Co2(AsO4)(OH) in Pnnm | r2SCAN+U shifted to the HSE06 gap | a-axis refractive index at 589 nm: 1.79 | refractive index for 589 nm light polarised parallel to the b-axis: 1.81 | c-axis refractive index at 589 nm: 1.80
Ta3Al in Cmcm | r2SCAN meta-GGA | main component V_zz of the EFG tensor at Al: -0.60 ×10²¹ V/m² | (V_xx − V_yy)/V_zz at the Al site: 0.70 | size of the Al NMR quadrupolar coupling C_Q: 2.11 MHz | position of the highest-frequency peak in the aluminum NQR spectrum: 0.586 MHz
CuIr2O6 in P4_2/mnm | r2SCAN+U | Cu 3d projected DOS at the Fermi level (states/eV per Cu atom): 0.28 | Ir 5d projected DOS at the Fermi level (states/eV per Ir atom): 0.68 | O 2p projected DOS at the Fermi level (states/eV per O atom): 0.25
Tl3Zn2Cl2F5 in I4/mmm | r2SCAN+rVV10 | average electron effective mass: 0.70 mₑ
Zr4IrAl in I422 | r2SCAN meta-GGA | unscreened Drude plasma energy: 2.75 eV | smallest principal value of unscreened ħω_p: 1.74 eV | lowest plasmon energy ħω_pl: 16.93 eV | localised surface plasmon Q factor (−ε_1/ε_2) for 633 nm light: 0.27 | absorptance averaged over the solar spectrum in the opaque limit: 36 % | luminous transmittance T_lum for a 10 nm thin film: 24 %
ordered Mg0.5Zn0.5Al2 in Cmc2_1 | r2SCAN meta-GGA | incompressibility: 77 GPa
Na3Mg2SbS6 in C2/m | r2SCAN meta-GGA | incompressibility: 50 GPa
Y2FeCrO6 in P2_1/c | r2SCAN+U | theoretical E_g^dir: 1.96 eV
Sr2IrGe2 in C2/m | r2SCAN meta-GGA | reflectivity at 450 nm: 40 % | reflectivity at 550 nm: 45 % | reflectivity at 633 nm: 42 % | reflectivity at 650 nm: 43 %
IrPd2Zn8 in Immm | r2SCAN meta-GGA | formation energy per atom: -0.33 eV per atom
Ag6Au5Ga in Immm | r2SCAN meta-GGA | theoretical band gap including spin-orbit coupling: 0.00 eV
Y5PtAu2 in Pbam | r2SCAN meta-GGA | mean Bader basin volume V_Bader of Y: 17.5 Å3 | mean Bader basin volume V_Bader of Pt: 39.8 Å3 | mean Bader basin volume V_Bader of Au: 38.0 Å3
B2 HoRh | r2SCAN meta-GGA | Fermi-level density of states: 0.41 per eV per atom
ordered V3In0.5Ga0.5 in Pm-3 | r2SCAN meta-GGA | largest local spin moment inside an integration sphere: 1.38 Bohr magnetons
Rb3Ba2USe6 in C2/m | r2SCAN+rVV10 | minimum U–Se interatomic distance: 2.79 Å | minimum Ba–Se interatomic distance: 3.25 Å | minimum Rb–Se interatomic distance: 3.38 Å
K6Ti2OS6 in P2_1/c | r2SCAN+rVV10 | average electron effective mass: 5.80 mₑ
SrAu3Sc4O12 in Im-3 | r2SCAN meta-GGA | Fermi-level density of states: 0.39 per eV per atom
C16H4AgCl4N8 in I4_1/a | r2SCAN+rVV10 | imaginary part of the interband dielectric function at 0.5 eV: 0.13 | imaginary part of the interband dielectric function at 0.75 eV: 3.1 | imaginary part of the interband dielectric function at 1 eV: 2.6 | imaginary part of the interband dielectric function at 1.25 eV: 2.4 | imaginary part of the interband dielectric function at 1.5 eV: 5.3 | imaginary part of the interband dielectric function at 2 eV: 4.3
Y5Cu2Sb in I4/mcm | r2SCAN meta-GGA | color coordinate L*: 74 | CIE 1976 a* coordinate: 5 | b*: 14 | colour coordinate C* (CIELAB): 15
Sr3Ru4Ga4 in I-43m | r2SCAN meta-GGA | λ at the reflectance dip: 470 nm | minimum reflectance of the dip: 35 %
RbNiVO4 in R-3 | r2SCAN+U | cell volume per atom: 15.6 Å3/atom
ordered SnI1.5Cl0.5 in C2/m | r2SCAN+rVV10 | minimum Sn–Cl interatomic distance: 2.95 Å | minimum Sn–I interatomic distance: 3.07 Å
RbCuVCl6 in C2 | HSE06 hybrid DFT | maximum magnitude of the atomic-sphere moment μ(V): 1.72 Bohr magnetons | maximum magnitude of the atomic-sphere moment μ(Cu): 0.67 Bohr magnetons
Y2Ru3Si in R-3m | r2SCAN meta-GGA | Y 4d projected DOS at the Fermi level (states/eV per Y atom): 0.35 | Ru 4d projected DOS at the Fermi level (states/eV per Ru atom): 1.15 | Si 3p projected DOS at the Fermi level (states/eV per Si atom): 0.24